Relaxed structures from a DFT study of the reaction O-Si(SiCl3)Cl2* + H2 → O-SiH(SiCl3)Cl* + HCl (co-reactant's ligand exchange; following O-H* + Si2Cl6 → O-Si(SiCl3)Cl2* + HCl; the grafted Si is bonded to one O of the surface; SiCl3 = trichlorosilyl) on α-cristobalite SiO2(101) with 4.9 single silanols per nm²

They can include metastable forms, forms that only their symmetry keeps from distorting, and reference structures, such as a clean host or a free molecule. Many lattices were held, and may come from another functional. Learned potentials proposed many of the starting structures, and made any amorphous part.

A slab (5 Cl, 15 H, 64 O and 34 Si atoms), relaxed in r2SCAN+rVV10 with the first 40 atoms held:
118
Lattice="12.8567 0 0 -2.0524 12.6918 0 0 0 25" pbc="T T F"
H 7.08 2.814 6
H 3.353 5.987 6
H -0.375 9.16 6
H 8.755 12.333 6
H 1.73 0.184 6.474
H 10.859 3.357 6.474
H 7.132 6.53 6.474
H 3.405 9.703 6.474
O 5.86 1.102 7.332
O 2.133 4.275 7.332
O 11.262 7.448 7.332
O 7.535 10.621 7.332
Si 6.589 2.542 7.355
Si 2.862 5.715 7.355
Si -0.866 8.888 7.355
Si 8.264 12.061 7.355
Si 2.254 0.295 7.843
O 9.267 0.518 7.774
Si 11.383 3.467 7.843
O 5.539 3.691 7.774
Si 7.656 6.64 7.843
O 1.812 6.864 7.774
Si 3.929 9.813 7.843
O 10.941 10.037 7.774
O 0 2.816 7.898
O 9.129 5.989 7.898
O 5.402 9.162 7.898
O 1.675 12.335 7.898
Si 5.232 0.017 8.345
O 2.383 1.84 8.29
Si 1.505 3.19 8.345
O 11.512 5.013 8.29
Si 10.634 6.363 8.345
O 7.785 8.186 8.29
Si 6.907 9.536 8.345
O 4.058 11.358 8.29
O 7.806 2.577 8.414
O 4.078 5.75 8.414
O 0.351 8.923 8.414
O 9.481 12.096 8.414
Si 9.11 1.723 8.847
O 10.41 2.679 8.865
Si 5.378 4.891 8.855
O 6.68 5.847 8.866
Si 1.649 8.065 8.857
O 2.954 9.02 8.866
Si 10.778 11.238 8.852
O -0.773 12.19 8.867
O 5.25 0.637 9.834
O 1.534 3.833 9.823
O 10.664 7.011 9.82
O 6.916 10.155 9.836
O 5.185 4.305 10.349
O 10.549 10.672 10.347
O 8.94 1.158 10.351
O 1.442 7.511 10.361
O 0.107 2.143 11.231
O 9.171 5.361 11.21
Si 4.576 0.389 11.275
Si 0.866 3.575 11.263
Si 9.976 6.766 11.253
O 5.458 8.521 11.304
Si 6.259 9.927 11.29
O 1.73 11.669 11.263
O 3.565 1.604 11.605
O -0.171 4.766 11.595
O 8.967 7.981 11.582
O 5.257 11.16 11.603
Si 9.425 1.401 11.877
Si 5.659 4.519 11.885
Si 1.913 7.683 11.903
Si 11.047 10.855 11.877
O 7.136 3.914 12.128
O 3.383 7.062 12.116
O -0.341 10.214 12.052
O 10.883 0.773 12.151
O 9.54 2.966 12.249
O 5.767 6.083 12.256
O 2.024 9.242 12.335
O -1.666 12.415 12.277
O 5.738 0.406 12.404
Si 12.439 1.119 12.382
O 2.026 3.604 12.392
Si 8.675 4.326 12.362
O 11.13 6.758 12.387
Si 4.92 7.452 12.41
O 7.424 9.955 12.411
Si 1.185 10.619 12.377
Si 3.341 2.731 12.75
Si -0.411 5.887 12.744
Si 5.054 12.304 12.72
O 8.346 0.639 12.81
O 4.619 3.719 12.836
O 0.861 6.882 12.838
Si 8.74 9.077 12.757
O 10.008 10.08 12.844
O -0.176 1.817 13.838
O 8.897 5.032 13.816
O 1.338 11.365 13.82
O 5.053 8.065 13.902
H 0.734 1.782 14.169
O 2.987 2.007 14.166
H 9.794 4.964 14.176
O -0.767 5.155 14.156
H 8.689 7.399 14.24
H 5.938 8.245 14.246
O 8.428 8.325 14.163
O 4.904 11.589 14.167
H 3.373 1.137 14.327
H -0.413 4.269 14.298
H 1.839 10.934 14.52
Cl 6.646 2.48 15.36
Cl 9.826 1.553 15.722
Si 5.165 11.729 15.748
Si 7.911 1.194 16.31
Cl 6.522 10.344 16.349
Cl 3.371 11.374 16.679
Cl 7.78 1.463 18.321

A slab (5 Cl, 15 H, 64 O and 34 Si atoms), relaxed in r2SCAN+rVV10 with the first 40 atoms held:
118
Lattice="12.8567 0 0 -2.0524 12.6918 0 0 0 25" pbc="T T F"
H 7.08 2.814 6
H 3.353 5.987 6
H -0.375 9.16 6
H 8.755 12.333 6
H 1.73 0.184 6.474
H 10.859 3.357 6.474
H 7.132 6.53 6.474
H 3.405 9.703 6.474
O 5.86 1.102 7.332
O 2.133 4.275 7.332
O 11.262 7.448 7.332
O 7.535 10.621 7.332
Si 6.589 2.542 7.355
Si 2.862 5.715 7.355
Si -0.866 8.888 7.355
Si 8.264 12.061 7.355
Si 2.254 0.295 7.843
O 9.267 0.518 7.774
Si 11.383 3.467 7.843
O 5.539 3.691 7.774
Si 7.656 6.64 7.843
O 1.812 6.864 7.774
Si 3.929 9.813 7.843
O 10.941 10.037 7.774
O 0 2.816 7.898
O 9.129 5.989 7.898
O 5.402 9.162 7.898
O 1.675 12.335 7.898
Si 5.232 0.017 8.345
O 2.383 1.84 8.29
Si 1.505 3.19 8.345
O 11.512 5.013 8.29
Si 10.634 6.363 8.345
O 7.785 8.186 8.29
Si 6.907 9.536 8.345
O 4.058 11.358 8.29
O 7.806 2.577 8.414
O 4.078 5.75 8.414
O 0.351 8.923 8.414
O 9.481 12.096 8.414
Si 9.108 1.724 8.848
Si 5.372 4.89 8.85
O 10.41 2.678 8.867
O 6.681 5.84 8.868
Si 1.652 8.066 8.855
O 2.955 9.023 8.865
Si 10.778 11.238 8.852
O -0.772 12.19 8.867
O 5.272 0.643 9.83
O 1.533 3.835 9.822
O 10.675 6.975 9.837
O 6.925 10.157 9.835
O 5.126 4.297 10.331
O 10.553 10.674 10.349
O 8.933 1.166 10.355
O 1.467 7.513 10.36
O 0.124 2.138 11.232
O 1.759 11.653 11.23
Si 4.601 0.373 11.267
Si 0.885 3.57 11.271
O 9.199 5.348 11.281
Si 10.032 6.739 11.295
O 5.537 8.465 11.294
Si 6.296 9.892 11.295
O 3.579 1.572 11.606
O -0.147 4.756 11.629
O 9.03 7.965 11.615
O 5.263 11.093 11.636
Si 9.427 1.378 11.882
Si 5.652 4.466 11.851
Si 1.958 7.692 11.895
Si 11.072 10.856 11.873
O 7.125 3.814 11.981
O -0.314 10.211 12.028
O 10.894 0.759 12.123
O 3.429 7.066 12.101
O 9.516 2.932 12.31
Si 8.626 4.282 12.35
O 5.794 6.02 12.256
O 2.069 9.252 12.325
O -1.644 12.416 12.276
O 5.763 0.375 12.397
Si 12.446 1.113 12.374
O 2.059 3.581 12.385
O 11.182 6.719 12.427
Si 4.975 7.409 12.401
O 7.468 9.941 12.407
Si 1.211 10.616 12.352
Si 5.067 12.26 12.728
O 8.371 0.58 12.814
Si 3.357 2.694 12.754
O 4.644 3.672 12.841
Si -0.334 5.878 12.794
O 0.908 6.912 12.835
Si 8.786 9.073 12.771
O 10.049 10.083 12.857
O -0.214 1.808 13.836
O 8.727 5.026 13.798
O 1.354 11.382 13.789
O 5.131 8.023 13.891
H 0.695 1.843 14.17
O 3.009 1.959 14.165
O -0.464 5.184 14.247
H 6.025 8.187 14.22
O 8.459 8.34 14.185
O 4.9 11.579 14.193
H 3.309 1.046 14.264
H -0.644 4.237 14.273
H 8.811 7.449 14.303
H 1.84 10.949 14.498
H 8.464 4.511 14.568
Cl 6.78 2.559 15.313
Cl 9.902 1.503 15.715
Si 5.154 11.76 15.769
Si 7.976 1.21 16.295
Cl 6.48 10.375 16.428
Cl 3.354 11.491 16.71
Cl 7.824 1.532 18.296

A slab (5 Cl, 15 H, 64 O and 34 Si atoms), relaxed in r2SCAN+rVV10 with the first 40 atoms held:
118
Lattice="12.8567 0 0 -2.0524 12.6918 0 0 0 25" pbc="T T F"
H 7.08 2.814 6
H 3.353 5.987 6
H -0.375 9.16 6
H 8.755 12.333 6
H 1.73 0.184 6.474
H 10.859 3.357 6.474
H 7.132 6.53 6.474
H 3.405 9.703 6.474
O 5.86 1.102 7.332
O 2.133 4.275 7.332
O 11.262 7.448 7.332
O 7.535 10.621 7.332
Si 6.589 2.542 7.355
Si 2.862 5.715 7.355
Si -0.866 8.888 7.355
Si 8.264 12.061 7.355
Si 2.254 0.295 7.843
O 9.267 0.518 7.774
Si 11.383 3.467 7.843
O 5.539 3.691 7.774
Si 7.656 6.64 7.843
O 1.812 6.864 7.774
Si 3.929 9.813 7.843
O 10.941 10.037 7.774
O 0 2.816 7.898
O 9.129 5.989 7.898
O 5.402 9.162 7.898
O 1.675 12.335 7.898
Si 5.232 0.017 8.345
O 2.383 1.84 8.29
Si 1.505 3.19 8.345
O 11.512 5.013 8.29
Si 10.634 6.363 8.345
O 7.785 8.186 8.29
Si 6.907 9.536 8.345
O 4.058 11.358 8.29
O 7.806 2.577 8.414
O 4.078 5.75 8.414
O 0.351 8.923 8.414
O 9.481 12.096 8.414
Si 10.775 11.238 8.848
Si 9.107 1.72 8.852
O 10.409 2.676 8.865
Si 5.38 4.894 8.854
O 6.682 5.849 8.865
Si 1.651 8.065 8.853
O 2.951 9.023 8.867
O -0.771 12.186 8.869
O 5.233 0.617 9.849
O 1.535 3.83 9.824
O 10.67 7.013 9.819
O 6.938 10.184 9.819
O 1.46 7.482 10.349
O 10.525 10.661 10.335
O 8.922 1.149 10.35
O 5.201 4.329 10.358
O 0.131 2.116 11.228
O 9.232 5.324 11.214
O 5.468 8.521 11.214
Si 4.617 0.409 11.327
Si 0.877 3.554 11.267
Si 10.004 6.747 11.259
Si 6.263 9.934 11.257
O 1.749 11.696 11.362
O -0.172 4.735 11.609
O 8.972 7.94 11.6
O 5.253 11.145 11.594
O 3.62 1.633 11.668
Si 9.421 1.355 11.879
Si 5.696 4.552 11.886
Si 1.939 7.663 11.885
Si 11.035 10.829 11.859
O -0.354 10.167 11.997
O 10.895 0.734 12.096
O 7.164 3.931 12.128
O 3.422 7.077 12.116
O 9.546 2.919 12.263
O 5.818 6.12 12.259
O 2.031 9.228 12.291
O -1.653 12.383 12.27
O 5.794 0.417 12.432
Si 12.442 1.086 12.364
O 2.037 3.597 12.393
Si 8.715 4.298 12.366
O 11.168 6.763 12.383
Si 4.961 7.485 12.36
O 7.424 9.933 12.383
Si 1.16 10.578 12.361
Si -0.385 5.875 12.744
Si 8.732 9.059 12.749
O 8.378 0.581 12.833
Si 3.378 2.784 12.786
O 4.646 3.786 12.848
O 0.906 6.846 12.823
O 10.011 10.05 12.838
Si 5.076 12.248 12.776
O -0.205 1.783 13.823
O 8.942 5.003 13.82
O 5.156 8.194 13.817
O 1.242 11.182 13.875
H 0.659 1.647 14.238
O 3.033 2.149 14.24
H 9.846 4.954 14.166
O -0.748 5.173 14.169
H 6.058 8.179 14.172
O 8.372 8.332 14.16
H 4.9 10.558 14.234
O 4.903 11.523 14.209
H -0.363 4.305 14.342
H 8.726 7.445 14.305
H 3.72 1.698 14.745
Si 0.713 10.854 15.365
Cl 0.277 8.874 15.552
Cl -0.971 11.943 15.742
Cl 5.104 0.61 16.515
Cl 3.838 10.077 16.946
Si 2.326 11.432 16.938
Cl 1.474 11.473 18.783

A slab (5 Cl, 15 H, 64 O and 34 Si atoms), relaxed in r2SCAN+rVV10 with the first 40 atoms held:
118
Lattice="12.8567 0 0 -2.0524 12.6918 0 0 0 30" pbc="T T F"
H 7.08 2.814 6
H 3.353 5.987 6
H -0.375 9.16 6
H 8.755 12.333 6
H 1.73 0.184 6.474
H 10.859 3.357 6.474
H 7.132 6.53 6.474
H 3.405 9.703 6.474
O 5.86 1.102 7.332
O 2.133 4.275 7.332
O 11.262 7.448 7.332
O 7.535 10.621 7.332
Si 6.589 2.542 7.355
Si 2.862 5.715 7.355
Si -0.866 8.888 7.355
Si 8.264 12.061 7.355
Si 2.254 0.294 7.843
O 9.266 0.518 7.774
Si 11.383 3.467 7.843
O 5.539 3.691 7.774
Si 7.656 6.64 7.843
O 1.812 6.864 7.774
Si 3.929 9.813 7.843
O 10.942 10.037 7.774
O 0 2.816 7.898
O 9.129 5.989 7.898
O 5.402 9.162 7.898
O 1.675 12.335 7.898
Si 5.232 0.017 8.345
O 2.383 1.84 8.29
Si 1.505 3.19 8.345
O 11.512 5.013 8.29
Si 10.634 6.363 8.345
O 7.785 8.186 8.29
Si 6.907 9.536 8.345
O 4.058 11.358 8.29
O 7.806 2.577 8.414
O 4.078 5.75 8.414
O 0.351 8.923 8.414
O 9.48 12.096 8.414
Si 9.11 1.723 8.849
O 10.41 2.678 8.865
Si 5.378 4.892 8.854
O 6.68 5.848 8.865
Si 1.65 8.066 8.855
O 2.954 9.02 8.867
Si 10.778 11.238 8.852
O -0.773 12.19 8.867
O 5.248 0.638 9.835
O 1.533 3.836 9.822
O 10.668 7.015 9.817
O 6.914 10.159 9.835
O 5.188 4.308 10.349
O 10.55 10.666 10.345
O 8.943 1.157 10.352
O 1.445 7.503 10.357
O 0.11 2.149 11.237
O 9.175 5.368 11.207
Si 9.98 6.774 11.25
Si 4.579 0.403 11.281
Si 0.867 3.582 11.264
O 5.453 8.534 11.307
Si 6.261 9.935 11.292
O 1.724 11.688 11.279
O 3.575 1.624 11.609
O -0.17 4.774 11.595
O 8.97 7.988 11.575
O 5.264 11.171 11.611
Si 9.432 1.405 11.876
Si 5.669 4.53 11.882
Si 1.92 7.684 11.896
Si 11.052 10.852 11.873
O -0.337 10.208 12.049
O 7.144 3.921 12.126
O 3.388 7.061 12.113
O 10.888 0.775 12.153
O 9.549 2.972 12.24
O 5.78 6.096 12.247
O 2.032 9.245 12.315
O -1.658 12.415 12.263
O 5.746 0.421 12.404
Si 12.446 1.117 12.383
O 2.028 3.618 12.392
Si 8.684 4.331 12.359
O 11.133 6.769 12.383
Si 4.924 7.458 12.409
O 7.428 9.958 12.411
Si 1.189 10.619 12.377
Si -0.408 5.898 12.742
Si 5.059 12.317 12.726
O 8.353 0.65 12.815
Si 3.348 2.753 12.751
O 4.624 3.741 12.837
O 0.866 6.89 12.835
Si 8.745 9.079 12.756
O 10.013 10.082 12.844
O -0.161 1.801 13.841
O 8.908 5.036 13.813
O 1.36 11.346 13.825
O 5.055 8.065 13.903
H 0.751 1.765 14.167
O 2.989 2.043 14.173
H 9.805 4.965 14.173
O -0.773 5.175 14.156
H 8.694 7.392 14.229
H 5.939 8.247 14.247
O 8.437 8.321 14.158
O 4.905 11.615 14.179
H -0.38 4.312 14.331
H 3.449 1.225 14.394
H 1.757 10.848 14.547
Cl 6.644 2.51 15.329
Cl 9.843 1.643 15.682
Si 5.232 11.765 15.748
Si 7.937 1.252 16.282
Cl 6.669 10.435 16.286
Cl 3.502 11.349 16.762
Cl 7.805 1.537 18.291

A slab (5 Cl, 17 H, 64 O and 34 Si atoms), relaxed in r2SCAN+rVV10 with the first 40 atoms held:
120
Lattice="12.8567 0 0 -2.0524 12.6918 0 0 0 30" pbc="T T F"
H 7.08 2.814 6
H 3.353 5.987 6
H -0.375 9.16 6
H 8.755 12.333 6
H 1.73 0.184 6.474
H 10.859 3.357 6.474
H 7.132 6.53 6.474
H 3.405 9.703 6.474
O 5.86 1.102 7.332
O 2.133 4.275 7.332
O 11.262 7.448 7.332
O 7.535 10.621 7.332
Si 6.589 2.542 7.355
Si 2.862 5.715 7.355
Si -0.866 8.888 7.355
Si 8.264 12.061 7.355
Si 2.254 0.294 7.843
O 9.266 0.518 7.774
Si 11.383 3.467 7.843
O 5.539 3.691 7.774
Si 7.656 6.64 7.843
O 1.812 6.864 7.774
Si 3.929 9.813 7.843
O 10.942 10.037 7.774
O 0 2.816 7.898
O 9.129 5.989 7.898
O 5.402 9.162 7.898
O 1.675 12.335 7.898
Si 5.232 0.017 8.345
O 2.383 1.84 8.29
Si 1.505 3.19 8.345
O 11.512 5.013 8.29
Si 10.634 6.363 8.345
O 7.785 8.186 8.29
Si 6.907 9.536 8.345
O 4.058 11.358 8.29
O 7.806 2.577 8.414
O 4.078 5.75 8.414
O 0.351 8.923 8.414
O 9.48 12.096 8.414
Si 9.11 1.723 8.848
O 10.41 2.679 8.866
Si 5.378 4.892 8.854
O 6.68 5.848 8.866
Si 1.649 8.065 8.854
O 2.953 9.02 8.867
Si 10.777 11.237 8.852
O -0.773 12.19 8.868
O 5.25 0.636 9.836
O 1.535 3.832 9.824
O 10.667 7.017 9.817
O 6.908 10.161 9.835
O 5.188 4.311 10.35
O 1.442 7.489 10.35
O 10.546 10.666 10.344
O 8.944 1.154 10.351
O 0.115 2.144 11.24
O 9.181 5.363 11.204
Si 4.583 0.404 11.283
Si 0.871 3.577 11.267
Si 9.982 6.77 11.251
O 5.459 8.532 11.31
Si 6.261 9.936 11.295
O 1.724 11.692 11.283
O 3.583 1.629 11.61
O -0.168 4.767 11.6
O 8.97 7.981 11.583
O 5.259 11.162 11.63
Si 9.435 1.4 11.875
Si 5.672 4.532 11.881
Si 1.92 7.676 11.887
Si 11.056 10.847 11.87
O -0.334 10.2 12.038
O 10.892 0.77 12.15
O 7.147 3.921 12.121
O 3.389 7.052 12.106
O 9.552 2.968 12.237
O 5.784 6.096 12.251
O 2.04 9.24 12.286
O -1.653 12.408 12.264
O 5.748 0.42 12.41
Si 12.451 1.109 12.382
O 2.03 3.613 12.398
Si 8.687 4.327 12.355
O 11.136 6.765 12.384
Si 4.922 7.455 12.406
O 7.434 9.961 12.408
Si 1.192 10.61 12.369
Si -0.406 5.894 12.743
Si 5.059 12.316 12.739
O 8.357 0.646 12.815
Si 3.354 2.754 12.755
O 4.629 3.746 12.84
O 0.868 6.888 12.833
Si 8.746 9.08 12.757
O 10.019 10.077 12.843
O -0.158 1.789 13.844
O 8.912 5.031 13.81
O 1.366 11.313 13.827
O 5.036 8.064 13.903
H 0.749 1.737 14.18
O 3.002 2.043 14.178
H 9.808 4.958 14.171
O -0.767 5.175 14.16
H 8.692 7.409 14.248
O 8.429 8.334 14.164
O 4.913 11.63 14.202
H -0.378 4.309 14.331
H 5.914 8.267 14.251
H 3.483 1.24 14.411
H 1.722 10.777 14.544
H 2.685 8.688 15.063
Cl 6.699 2.587 15.266
H 2.018 8.652 15.399
Cl 9.888 1.669 15.62
Si 5.182 11.858 15.774
Si 7.978 1.331 16.238
Cl 6.492 10.457 16.443
Cl 3.397 11.633 16.751
Cl 7.876 1.677 18.239

A slab (5 Cl, 17 H, 64 O and 34 Si atoms), relaxed in r2SCAN+rVV10 with the first 40 atoms held:
120
Lattice="12.8567 0 0 -2.0524 12.6918 0 0 0 30" pbc="T T F"
H 7.08 2.814 6
H 3.353 5.987 6
H -0.375 9.16 6
H 8.755 12.333 6
H 1.73 0.184 6.474
H 10.859 3.357 6.474
H 7.132 6.53 6.474
H 3.405 9.703 6.474
O 5.86 1.102 7.332
O 2.133 4.275 7.332
O 11.262 7.448 7.332
O 7.535 10.621 7.332
Si 6.589 2.542 7.355
Si 2.862 5.715 7.355
Si -0.866 8.888 7.355
Si 8.264 12.061 7.355
Si 2.254 0.294 7.843
O 9.266 0.518 7.774
Si 11.383 3.467 7.843
O 5.539 3.691 7.774
Si 7.656 6.64 7.843
O 1.812 6.864 7.774
Si 3.929 9.813 7.843
O 10.942 10.037 7.774
O 0 2.816 7.898
O 9.129 5.989 7.898
O 5.402 9.162 7.898
O 1.675 12.335 7.898
Si 5.232 0.017 8.345
O 2.383 1.84 8.29
Si 1.505 3.19 8.345
O 11.512 5.013 8.29
Si 10.634 6.363 8.345
O 7.785 8.186 8.29
Si 6.907 9.536 8.345
O 4.058 11.358 8.29
O 7.806 2.577 8.414
O 4.078 5.75 8.414
O 0.351 8.923 8.414
O 9.48 12.096 8.414
Si 5.378 4.893 8.849
Si 9.11 1.723 8.85
O 10.41 2.678 8.867
O 6.68 5.848 8.866
Si 1.65 8.064 8.854
O 2.952 9.022 8.866
Si 10.778 11.237 8.854
O -0.773 12.191 8.868
O 5.231 0.638 9.839
O 1.529 3.837 9.82
O 10.684 7.02 9.813
O 6.907 10.171 9.831
O 5.184 4.302 10.34
O 1.456 7.475 10.346
O 8.942 1.163 10.359
O 10.558 10.668 10.35
O 0.115 2.149 11.247
O 9.196 5.364 11.188
Si 9.993 6.774 11.242
Si 4.572 0.408 11.295
Si 0.867 3.584 11.264
O 5.434 8.546 11.283
Si 6.256 9.938 11.288
O 1.724 11.691 11.296
O -0.174 4.774 11.597
O 8.976 7.984 11.555
O 5.271 11.174 11.639
O 3.582 1.633 11.653
Si 9.437 1.411 11.883
Si 5.681 4.541 11.862
Si 1.932 7.673 11.883
Si 11.05 10.85 11.883
O 7.154 3.927 12.096
O 3.399 7.052 12.126
O -0.339 10.213 12.076
O 10.891 0.782 12.162
O 5.805 6.11 12.208
O 9.553 2.977 12.251
Si 8.691 4.339 12.342
O 2.052 9.241 12.255
O -1.665 12.411 12.276
O 5.748 0.417 12.412
Si 12.451 1.119 12.395
O 2.033 3.634 12.383
O 11.138 6.773 12.384
Si 4.936 7.462 12.391
O 7.428 9.938 12.399
Si 1.193 10.602 12.383
Si -0.403 5.902 12.741
Si 8.744 9.064 12.744
Si 5.062 12.325 12.747
O 8.362 0.658 12.835
Si 3.356 2.789 12.771
O 4.64 3.771 12.834
O 0.874 6.891 12.829
O 10.008 10.071 12.845
O 8.9 5.062 13.792
O -0.155 1.804 13.852
O 5.114 8.063 13.885
O 1.342 11.221 13.88
O 8.428 8.278 14.131
H 0.753 1.755 14.189
O 2.977 2.163 14.22
H 9.788 4.978 14.17
O -0.764 5.182 14.158
H 8.686 7.347 14.18
H 6.019 8.189 14.202
O 4.896 11.664 14.226
H -0.363 4.323 14.336
H 2.174 11.051 14.333
H 3.588 1.585 14.693
Cl 6.595 2.595 15.107
Cl 7.547 11.097 15.617
Si 5.655 11.857 15.654
Cl 9.799 2.157 15.835
Si 7.919 1.454 16.161
Cl 4.21 0.193 16.644
H 4.891 11.139 16.69
H 4.989 0.952 17.33
Cl 7.453 1.688 18.155

A slab (5 Cl, 17 H, 64 O and 34 Si atoms), relaxed in r2SCAN+rVV10 with the first 40 atoms held:
120
Lattice="12.8567 0 0 -2.0524 12.6918 0 0 0 30" pbc="T T F"
H 7.08 2.814 6
H 3.353 5.987 6
H -0.375 9.16 6
H 8.755 12.333 6
H 1.73 0.184 6.474
H 10.859 3.357 6.474
H 7.132 6.53 6.474
H 3.405 9.703 6.474
O 5.86 1.102 7.332
O 2.133 4.275 7.332
O 11.262 7.448 7.332
O 7.535 10.621 7.332
Si 6.589 2.542 7.355
Si 2.862 5.715 7.355
Si -0.866 8.888 7.355
Si 8.264 12.061 7.355
Si 2.254 0.294 7.843
O 9.266 0.518 7.774
Si 11.383 3.467 7.843
O 5.539 3.691 7.774
Si 7.656 6.64 7.843
O 1.812 6.864 7.774
Si 3.929 9.813 7.843
O 10.942 10.037 7.774
O 0 2.816 7.898
O 9.129 5.989 7.898
O 5.402 9.162 7.898
O 1.675 12.335 7.898
Si 5.232 0.017 8.345
O 2.383 1.84 8.29
Si 1.505 3.19 8.345
O 11.512 5.013 8.29
Si 10.634 6.363 8.345
O 7.785 8.186 8.29
Si 6.907 9.536 8.345
O 4.058 11.358 8.29
O 7.806 2.577 8.414
O 4.078 5.75 8.414
O 0.351 8.923 8.414
O 9.48 12.096 8.414
Si 9.109 1.723 8.849
O 10.41 2.678 8.865
Si 5.378 4.892 8.854
O 6.68 5.848 8.865
Si 1.65 8.066 8.855
O 2.955 9.02 8.867
Si 10.778 11.238 8.852
O -0.773 12.19 8.867
O 5.248 0.639 9.834
O 1.533 3.836 9.822
O 10.665 7.014 9.819
O 6.917 10.157 9.835
O 5.186 4.309 10.349
O 10.552 10.667 10.346
O 8.94 1.155 10.351
O 1.442 7.506 10.358
O 0.108 2.149 11.235
O 9.174 5.365 11.211
Si 4.578 0.398 11.278
Si 0.866 3.581 11.263
Si 9.979 6.771 11.252
O 5.459 8.528 11.307
Si 6.261 9.932 11.29
O 1.727 11.681 11.271
O 3.569 1.615 11.608
O -0.17 4.773 11.595
O 8.97 7.986 11.581
O 5.261 11.167 11.6
Si 9.429 1.401 11.876
Si 5.665 4.526 11.884
Si 1.919 7.684 11.897
Si 11.053 10.855 11.875
O 10.887 0.772 12.15
O 7.14 3.917 12.126
O 3.388 7.06 12.107
O -0.336 10.211 12.053
O 9.545 2.967 12.243
O 5.775 6.091 12.255
O 2.033 9.244 12.32
O -1.658 12.417 12.265
O 5.745 0.415 12.401
Si 12.444 1.118 12.382
O 2.027 3.615 12.391
Si 8.68 4.327 12.361
O 11.134 6.766 12.385
Si 4.923 7.456 12.409
O 7.427 9.96 12.411
Si 1.19 10.619 12.377
Si 3.343 2.745 12.75
Si -0.408 5.895 12.743
Si 5.057 12.309 12.719
O 8.352 0.64 12.813
O 4.62 3.733 12.836
O 0.866 6.889 12.836
Si 8.744 9.082 12.757
O 10.012 10.085 12.845
O -0.17 1.805 13.841
O 8.901 5.028 13.817
O 1.36 11.354 13.823
O 5.046 8.067 13.903
H 0.741 1.768 14.17
O 2.983 2.03 14.169
H 9.797 4.955 14.18
O -0.768 5.169 14.156
H 8.699 7.405 14.243
O 8.434 8.33 14.163
O 4.903 11.593 14.165
H -0.388 4.298 14.32
H 5.926 8.257 14.25
H 3.414 1.19 14.365
H 1.804 10.883 14.535
Cl 6.573 2.465 15.29
Cl 9.774 1.647 15.723
Si 5.197 11.738 15.74
Si 7.861 1.234 16.283
Cl 6.637 10.42 16.299
Cl 3.451 11.288 16.716
Cl 7.675 1.527 18.285
H 9.01 3.764 24.018
H 8.35 4.104 23.994

A slab (5 Cl, 17 H, 64 O and 34 Si atoms), relaxed in r2SCAN+rVV10 with the first 40 atoms held:
120
Lattice="12.8567 0 0 -2.0524 12.6918 0 0 0 30" pbc="T T F"
H 7.08 2.814 6
H 3.353 5.987 6
H -0.375 9.16 6
H 8.755 12.333 6
H 1.73 0.184 6.474
H 10.859 3.357 6.474
H 7.132 6.53 6.474
H 3.405 9.703 6.474
O 5.86 1.102 7.332
O 2.133 4.275 7.332
O 11.262 7.448 7.332
O 7.535 10.621 7.332
Si 6.589 2.542 7.355
Si 2.862 5.715 7.355
Si -0.866 8.888 7.355
Si 8.264 12.061 7.355
Si 2.254 0.294 7.843
O 9.266 0.518 7.774
Si 11.383 3.467 7.843
O 5.539 3.691 7.774
Si 7.656 6.64 7.843
O 1.812 6.864 7.774
Si 3.929 9.813 7.843
O 10.942 10.037 7.774
O 0 2.816 7.898
O 9.129 5.989 7.898
O 5.402 9.162 7.898
O 1.675 12.335 7.898
Si 5.232 0.017 8.345
O 2.383 1.84 8.29
Si 1.505 3.19 8.345
O 11.512 5.013 8.29
Si 10.634 6.363 8.345
O 7.785 8.186 8.29
Si 6.907 9.536 8.345
O 4.058 11.358 8.29
O 7.806 2.577 8.414
O 4.078 5.75 8.414
O 0.351 8.923 8.414
O 9.48 12.096 8.414
Si 9.11 1.723 8.849
O 10.41 2.678 8.865
Si 5.378 4.892 8.853
O 6.68 5.848 8.865
Si 1.65 8.065 8.854
O 2.954 9.021 8.867
Si 10.778 11.238 8.853
O -0.773 12.19 8.867
O 5.245 0.636 9.836
O 1.535 3.838 9.821
O 10.67 7.017 9.816
O 6.91 10.16 9.835
O 5.187 4.311 10.35
O 1.446 7.487 10.349
O 10.553 10.667 10.346
O 8.943 1.157 10.353
O 0.115 2.15 11.235
O 9.173 5.371 11.204
Si 9.979 6.776 11.248
Si 4.579 0.412 11.285
Si 0.868 3.584 11.263
O 5.446 8.54 11.307
Si 6.258 9.939 11.293
O 1.713 11.704 11.296
O 3.582 1.639 11.61
O -0.173 4.774 11.593
O 8.971 7.992 11.571
O 5.263 11.174 11.618
Si 9.434 1.409 11.876
Si 5.67 4.538 11.881
Si 1.919 7.68 11.887
Si 11.053 10.853 11.876
O 7.143 3.925 12.123
O 3.387 7.057 12.115
O -0.338 10.206 12.057
O 10.891 0.78 12.152
O 9.549 2.976 12.238
O 5.785 6.104 12.244
O 2.037 9.245 12.279
O -1.656 12.416 12.265
O 5.749 0.43 12.404
Si 12.45 1.119 12.382
O 2.027 3.627 12.392
Si 8.683 4.334 12.356
O 11.131 6.768 12.384
Si 4.921 7.462 12.407
O 7.426 9.956 12.411
Si 1.191 10.615 12.378
Si -0.409 5.898 12.739
Si 5.059 12.323 12.731
O 8.357 0.653 12.817
Si 3.349 2.767 12.753
O 4.624 3.757 12.841
O 0.862 6.894 12.831
Si 8.744 9.08 12.754
O 10.01 10.086 12.845
O -0.158 1.808 13.84
O 8.905 5.041 13.81
O 1.385 11.308 13.839
O 5.049 8.069 13.903
H 0.753 1.769 14.168
O 2.989 2.058 14.175
H 9.798 4.961 14.178
O -0.766 5.173 14.154
H 8.693 7.385 14.219
H 5.932 8.26 14.244
O 8.44 8.315 14.154
O 4.905 11.631 14.189
H -0.386 4.301 14.318
H 3.477 1.263 14.417
H 1.704 10.753 14.558
H 2.653 8.612 15.118
Cl 6.625 2.506 15.296
H 1.948 8.507 15.342
Cl 9.855 1.74 15.637
Si 5.296 11.793 15.744
Cl 6.782 10.491 16.216
Si 7.964 1.296 16.25
Cl 3.625 11.351 16.836
Cl 7.839 1.6 18.257
